DFT results

bare Al(111), ordered monolayer of the phosphonic acid C2H7O3P (R-PO(OH)2 → RPO3H* + ½ H2, R = ethyl), 4.84 molecules per nm², 1 per cell by r²SCAN+rVV10 on rev-vdW-DF2 geometries (remark: not checked against measurements) => Φ_bare 4.20 eV